At the r2SCAN level, Si impurity at the Sigma 3 (111) symmetric tilt boundary about [11̄0] in bcc W (substituting for W 2.9 Å from the boundary plane, one solute atom per 0.70 nm²) (remark: this method missed its lab check) shows a segregation energy relative to a substitutional site in bulk W (negative = favorable segregation) of -0.01 eV. According to r2SCAN, interfacial Si at coincident W(001)/TiN(001) (most stable interstitial site, one solute atom per 0.80 nm², matched at 8:9 surface cells, rotated by 45°, TiN strained by -0.2% and -0.2%) (remark: not checked against measurements; an idealized interface, with no sites tried inside the TiN) has a segregation energy relative to a substitutional site in bulk W (negative = favorable segregation) of -1.90 eV.